Calculated properties

Formula; Symmetry; Case; Functional; Magnetic moment [μB/atom]
monoclinic Co2Ag2Cu3; C2/m; (0 0 1) surface, 11.8 Å thick; PBEsol; 0.48
orthorhombic Rh2Ni3; Immm; (0 0 1) surface, 19.2 Å thick; SOGGA; 0.70
monoclinic Y2NiF8; C2/m; -; PBEsol+U; 0.18
rhombohedral CsCrTe2; R-3m; -; MS0; 0.75
RuGaO4; -; (001) film, about 8 Å thick ({101} on the underlying tetragonal axes); PBEsol; 0.06
trigonal LaRuSbO6; P312; (11-20) surface, 10.5 Å thick; N12; 0.11
monoclinic Ta3V2S8; C2/m; -; AM05; 0.19
monoclinic V2Pd5; C2/c; (0 0 1) surface, 10.5 Å thick; HSE06; 0.71